DFT results

r2SCAN meta-GGA gives AgAuBaS$_2$ (space group Cmme) an electron mass parallel to the b-axis of 0.25 m_e, a m$_e$* along c of 1.2 m_e and an effective electron mass in the a direction of 1.3 m_e.
r2SCAN meta-GGA gives Cu$_5$Pd$_2$Pt (space group I4/mmm) a volume per atom of 12.9 Å³ per atom.
r2SCAN+rVV10 gives Ge$_2$S$_5$ (space group P$\bar{1}$) an electron DOS effective mass of 1.1 m_e, an effective DOS N$_c$ (T = 300 K) of 3e+19 per cm³, an energy offset of the second conduction band from the first of 0.08 eV, an effective mass of holes of 13 m_e, a hole density-of-states effective mass of 8.6 m_e and a hole effective density of states (Nv) at room temperature of 6.3e+20 per cm³.
r2SCAN meta-GGA predicts that Sc2TiAuN (space group P4/mmm) has an absorption cross section per unit volume of a small sphere in water from 400 to 700 nm of 17 μm²/μm³ and an absorption cross section per unit volume of a small sphere in water from 700 to 1350 nm of 5.8 μm²/μm³.
r2SCAN meta-GGA predicts that AmLiO$_3$Rb (space group Cmcm) has a saturation magnetization of 0.61 T and a DOS spin polarization at E$_F$ of 100 %.
r2SCAN meta-GGA predicts that AuNaO (space group I4/mmm) has an absolute value of eQV_zz/h at the oxygen nucleus of 6.90 MHz and a position of the highest-frequency peak in the oxygen NQR spectrum of 2.04 MHz.
r2SCAN meta-GGA predicts that PdRhSe$_3$ (space group R$\bar{3}$) has a d$_{NN}$(Rh–Se) of 2.48 Å and a d$_{NN}$(Pd–Se) of 2.54 Å.
HSE06 hybrid DFT gives As$_2$CaCdCs$_2$ (space group P$\bar{4}$m2) a theoretical energy gap of 1.45 eV.